pristine Ru(0001) compared to a-HfO2 with a surface OH density of 6.7 per nm², initial uptake of HfCl4 after the inhibitor trimethylamine (100 Pa; a full layer wherever it stays), precursor at 10 Pa; transition-state theory on rev-vdW-DF2//r2SCAN+rVV10 (no better than guessing on published processes) (remark: this method missed its lab check on sticking probabilities; first steps on ideal surfaces, not a film's selectivity; one patch of a glass that a learned potential made; this approach missed its lab check on selectivity; uptake on HfO2 may be too high; uptake on Ru(0001) is rough); log10 of the ratio of the uptake rate on Ru(0001) to that on HfO2 at 150 °C: -3.7; log10 of the ratio of the uptake rate on Ru(0001) to that on HfO2 at 250 °C: -3.9